Calculated properties

Compound & Space group & Case & Theory & Result & experiment \\
\hline
IrPS & Pca2_1 & - & r²SCAN & density 9.30 g/cm³; energy above competing phases -212 meV/atom; cohesive energy 5.37 eV/atom & IrPS (pyrite type): density 9.4 g/cm³ (298 K, X-ray density) \\
Ac2CaTe4 & I-42d & - & r2SCAN+rVV10 & net magnetic moment 0.0 μB per atom & - \\
NbZrBC & Cmcm & - & GGA-PBE & formation energy -0.8 eV per atom & - \\
Rh3RuAs12 & R-3 & - & a learned potential, at 300 K with vibrations, on a structure that the potential relaxed and DFT didn't & volume at 300 K with vibrations by a learned potential 18.87 Å³ per atom & - \\
ThTe2 & Fm-3m & - & HSE & electronic permittivity 10.19; lowest optical vibration at Γ 109 cm⁻¹; highest vibration at Γ, with the longitudinal shift 154 cm⁻¹ & - \\
AlSrLiP2 & P3m1 & - & r2SCAN+rVV10 & net magnetic moment 0.0 μB per atom & - \\
SrBePH & P4/nmm & temperature: 300 & PET-OMat, anharmonic (SCPH), static frequency at 300 K, on a structure that the potential relaxed and DFT didn't & static frequency of the lowest optical mode at Γ at 300 K by SCPH in a learned potential 102 cm⁻¹ & - \\
Be2AuTa2 & Cmmm & - & r²SCAN & formation energy -0.2 eV per atom & - \\